Computed values

interstitial F atom at the TiN(111)/Al₃Sc(111) coincidence interface with Ti termination on the TiN side, one solute atom per 0.87 nm², matched at 1:4 surface cells, rotated by 0°, TiN strained by -3.4% and -3.4% | RPBE (remark: not checked against measurements; an idealized interface, with no sites tried inside the TiN) | E_seg,min (bulk interstitial reference in Al₃Sc, negative = bound) -0.44 eV
gas-phase dissociative electron attachment e⁻ + HfH(vinyl)3 → HfH(vinyl)2⁻ (rearranged) + C2H3 | ωB97M-V//ωB97X-D3(BJ) (remark: not checked against measurements) | thermodynamic threshold (T = 0 K) 3.17 eV
the gas-phase oxidative addition Ir(C2H4)Cp + H2O → IrH(C2H4)Cp(OH) | ωB97M-V//ωB97X-D3(BJ) (remark: this method missed its lab check on activation energies) | activation enthalpy ΔH‡ at 298 K for the singlet pathway from isolated reactants 6.1 kJ mol⁻¹
clean (100) surface of silicon with p(2×2) ordering of buckled dimers, C atom (bonded to 2 H and 2 C; 3.0 Å above the adsorbate-free surface's top heavy atom) of intact adsorbed BuSH, coverage 0.85 per nm² | PBEsol ΔSCF on r2SCAN+rVV10 geometries (remark: its lab check passed, but had no case like this) | C 1s core ionization energy (relative to the vacuum level of the surface with no adsorbate, calibrated using one experimental peak) 290.42 eV
amorphous In-Zn-O with In:Zn = 5:1, In atom (bonded to 5 O at 2.02 to 2.29 Å), defect-free, quenched sample 2 | r²SCAN (remark: such values missed their lab check, which had only other elements; a learned potential made the glass) | ¹¹⁵In C_Q -414 MHz | quadrupolar asymmetry parameter ηQ 0.70
amorphous In2O3, O atom (bonded to 3 In; to 4 In without the defect; 3.76 Å from the defect) at interstitial H (charge +1; as a hydroxyl; nearest metals In at 2.6 Å, In at 2.6 Å, In at 2.7 Å, In at 3.1 Å and In at 3.3 Å) | LAK on r2SCAN geometries (remark: such values missed their lab check; a learned potential made the glass) | ¹⁷O QCC (C_Q) 4.42 MHz
gas-phase dissociative ionization e⁻ + AlCl(NHMe) → Al(NHMe) + Cl⁺ + 2 e⁻ | ωB97M-V//ωB97X-D3(BJ) (remark: not checked against measurements) | thermodynamic threshold (T = 0 K) 16.20 eV
baddeleyite-type HfO₂, B interstitial (Bᵢ), charge -2, spin 1/2, about C1 symmetry, nucleus: Hf with 7 O at 2.03 to 2.29 Å and 1 B at 2.55 Å, 2.55 Å from the atom with the most spin | DD-PBE0 on HSE06 geometries (remark: hardly checked against measurements for such a metal; this charge is never the stable one; the orbital term is left out, and may be large; the isotropic part lacks core polarization) | ¹⁷⁷Hf isotropic hyperfine parameter a_iso -4.00 MHz | ¹⁷⁷Hf anisotropic hyperfine parameter b (A∥ = a + 2b) 4.22 MHz
the sublimation Sb2Cl10(s) → Sb2Cl10(g) (SMILES [Cl][Sb-]1([Cl])([Cl])([Cl])[Cl+][Sb-]([Cl])([Cl])([Cl])([Cl])[Cl+]1), molecular crystal, space group P21/c, 4 formula units per primitive cell | r2SCAN+rVV10//rev-vdW-DF2 (remark: the same calculation in rev-vdW-DF2 missed its lab check on differences between like compounds) | E_sub (no ZPE or thermal corrections) 116.9 kJ mol⁻¹ | Δ_subH at 298 K 111.9 kJ mol⁻¹
gas-phase DI channel e⁻ + TaHCl₂ → 2e⁻ + TaCl₂⁺ + H | B2GP-PLYP-D3(BJ)//ωB97X-D3(BJ) (remark: not checked against measurements) | thermodynamic threshold (T = 0 K) 10.72 eV
dissociation of adsorbed Al(C₂H₅)₂F into Al(C₂H₅)₂* and F* on Al-terminated RuAl(100) | rev-vdW-DF2 (remark: this method puts whole depositions too far uphill) | reaction energy at infinite separation of the adsorbed species 0.79 eV
InGaZnO₄ with an amorphous structure, O atom (bonded to 1 In, 1 Ga and 2 Zn; 3.23 Å from the defect) at an O vacancy holding one H (charge -1; as H on metal; the missing O was bonded to 1 In, 1 Ga and 1 Zn; nearest metals In at 1.5 Å, Ga at 1.6 Å, Ga at 2.6 Å, Ga at 3.5 Å and Ga at 3.6 Å) | LAK on r2SCAN geometries (remark: such values missed their lab check; a learned potential made the glass; the structure isn't a minimum in HSE06; metals trap two of the electrons, and in HSE06 such forms are almost never as stable as charge +1) | ¹⁷O QCC (C_Q) -2.33 MHz
gaseous SiFBr2I⁻, doublet, anion of: dibromofluoroiodosilane | ωB97X-D3(BJ) | Hirshfeld atomic spin population of fluorine 0.01 | lowest spin population on an individual bromine atom from Hirshfeld analysis 0.07 | maximum Hirshfeld spin population on a single Br atom 0.20 | Hirshfeld atomic spin population of iodine 0.30
Si-Si bond oxidation by Br₂ in water (silicon cluster model Si(OH)₃-SiH₃), 3 further explicit waters, etchant at 1 mol/L, one-step oxidation | ωB97M-V/SMD//B3LYP-D4 (remark: this method missed its lab check; a structure keeps a stray imaginary mode) | ΔE_elec of the reactant complex vs. separated reactants -39.8 kJ mol⁻¹
the reaction CH3CCN(CH3)CH3* → N(CH3)2* + CH3CC* on Al/Ni-terminated NiAl(110) | optB88-vdW//rev-vdW-DF2 (remark: the same calculation in rev-vdW-DF2 missed its lab check) | intrinsic activation energy of the surface step, from the adsorbed reactant 0.52 eV | transition-state energy referenced to the vapour-phase reactant -1.73 eV
amorphous In-Sn-Zn oxide (In:Sn:Zn = 3:1:2) | r²SCAN (remark: a learned potential made the glass; not checked against measurements) | share of In atoms that are 4-coordinate 2 % | share of In atoms that are 5-coordinate 36 % | share of In atoms that are 6-coordinate 60 % | share of In atoms that are 7-coordinate 2 %
Ca₃Ag₈ (Im-3m), r2SCAN structure | HSE | vF (Fermi-surface average) 6.74 ×10⁵ m/s
Cu (Fm-3m), free-standing 0.76 nm thick (110) film, 6 atomic layers, with 5.5 Cl atoms/nm² adsorbed in an ordered layer on the top face, 300 K, current along [1-10], by projection on atomic spheres | r²SCAN | G_layer/G_total (ballistic, layer 6 from the top) 16.0 %
amorphous InGaZnO_x (In/Ga/Zn molar ratio 1/3/6), O atom (bonded to 1 In, 1 Ga and 2 Zn; to 1 In, 1 Ga and 1 Zn without the defect; 2.71 Å from the defect) at an O vacancy holding one H (charge -1; as H on metal; the missing O was bonded to 1 In, 1 Ga and 2 Zn; nearest metals Ga at 1.9 Å, Zn at 2.0 Å, Zn at 2.3 Å, In at 2.9 Å and Zn at 3.5 Å) | HSE06 on r2SCAN geometries (remark: such values missed their lab check; a learned potential made the glass; it may ionize in a larger cell; metals trap two of the electrons, and in HSE06 such forms are almost never as stable as charge +1) | ¹⁷O QCC (C_Q) 4.53 MHz
HfZrO4 (P21), B on O's site, an ordered alloy, on the 2a site with 2 Zr + 1 Hf + 1 O neighbours at a mean 2.21 Å | HSE | nearest-neighbour distance dNN of B (neighbour: Zr), charge -3 2.11 Å | off-center distance of the B dopant, charge state -3 0.42 Å
3C-SiC, substitutional Cd impurity at the C site (Cd_{C}), charge +4, no free-carrier scattering, 1e20 defects/cm³ | r2SCAN + T-matrix and Boltzmann transport (remark: this method missed its lab check on dopants that give free carriers; the defect's scattering is probably a little low) | relative lowering of the 300 K lattice thermal conductivity 68 % | excess thermal resistivity at 300 K 4.3 m K/kW
amorphous GaF₃ model, reaction Ga(CH3)* + 2 F* → Ga vacancy + GaF2(CH3)(g) at a top Ga atom (originally bonded to 5 F), 1.39 nm² cell | ωB97M-V//r2SCAN+rVV10 (remark: not checked against measurements; one site of one small amorphous model) | desorption energy (E_des) of the etch product 3.14 eV
gas-phase dissociative electron attachment e⁻ + nPrCOOH → CH3CH2CH2CO2 + H⁻, parent molecule: butyric acid | PBE0-D3(BJ)//ωB97X-D3(BJ) (remark: not checked against measurements) | thermodynamic threshold (T = 0 K) 3.85 eV
cubic BAs (F-43m), B-site vacancy (V_{B}), net spin 1 μB at charge -2 and 0 μB at charge -3 | r²SCAN (remark: such energies were too low in their lab check) | vertical optical ionization energy, electron to the conduction band, initial charge state -3 0.15 eV | vertical PL energy, valence band hole captured by the defect at q = -3 1.22 eV